First-principles data

Task: estimate the B1WC result for Fe₂Al₃Ga (C2) (at the lattice parameters of Ru₂Al₃Ga).
Answer: computed bandgap energy 0.84 eV

Q: What does HSE06 hybrid DFT give for CrPTe3 (C2/m)?
A: The computed bandgap energy is 0.00 eV.